DFT results

formula  space group  theory  remark  net magnetic moment μ [μB per atom]
copper mercury titanium selenide Cu2HgTiSe4  P-42m  r2SCAN  -  0.0
Fe6GeTe4Se4  C222  r2SCAN  -  0.0
Ga2Al3SeI9  R-3  r2SCAN  -  0.0
W2Si3As3S4  P-6  r2SCAN+D4  -  0.0
Si2OS3  R-3  r2SCAN+rVV10  -  0.0
ordered Sn0.25Ge0.5Si0.25  I-42d  HSE06  -  0.0
Rb2Ba2O  P63/mmc  r2SCAN  the magnetic order is undecided  0.0
potassium lutetium magnesium sulfide KLuMg6S8  P-3m1  r2SCAN  -  0.0
yttrium sesquitelluride  Immm  r2SCANh  -  0.0
holmium iron germanide Ho3Fe4Ge4  Immm  r2SCAN  4f moments left out  0.0
lithium silver aluminum selenide LiAgAl2Se4  I-4  HSE06+D3  -  0.0
AgGa3 intermetallic  Pmm2  r2SCAN+rVV10  -  0.0
rubidium chromium nitride RbCrN2  Fd-3m  r2SCAN  -  0.2
Ga2Al3SI9  P1  r2SCAN  -  0.0
Ti2CO  R-3m  r2SCAN  -  0.0
Si5C2N4  P31m  HSE06  -  0.0
potassium fluoride K2F  P-3m1  r2SCAN  -  0.0
calcium copper silicide CaCu2Si2  I4/mmm  r2SCAN  -  0.0
MoRe4N3  P-6m2  r2SCAN  -  0.0
mercury oxide Hg3O2  Cc  r2SCAN+D4  -  0.0
Cu2GaRhO4  P-3m1  r2SCAN+U  -  0.0
Ta5Be12Bi28 intermetallic  P3m1  r2SCAN  -  0.0
TbPdAs2  P4/nmm  r2SCAN  4f moments left out  0.0
Dy8CP6  Fm-3m  r2SCAN  4f moments left out  0.1
palladium platinum sulfide PdPt4S5  P4_2/mmc  r2SCAN  -  0.0
yttrium niobate  P2/c  r2SCAN+rVV10  -  0.0
holmium cobalt nickel boride HoCo2NiB2  Cmmm  r2SCAN  4f moments left out  0.0
Re6OsIr intermetallic  Pmm2  r2SCAN  -  0.0
Al2Si7C7N2  Pmn2_1  r2SCAN  -  0.0
NaCd12In intermetallic  Fm-3c  r2SCAN  -  0.0
strontium zirconium telluride SrZrTe3  Pnma  r2SCAN+rVV10  -  0.0
PaRhSn  P-62m  r2SCAN  the magnetic order is undecided  0.3